Calculated properties

Y3Si2O6Cl5 (space group C2/m) | DFT (r2SCAN) | mean Bader charge (Y) 2.28 e | mean Bader charge (Si) 3.34 e | mean Bader charge (O) -1.62 e | mean Bader charge (Cl) -0.76 e
Zr3Ru2Zn (space group P4/mmm) | DFT (r2SCAN) | mean Bader charge (Zr) 1.44 e | mean Bader charge (Ru) -1.63 e | mean Bader charge (Zn) -1.06 e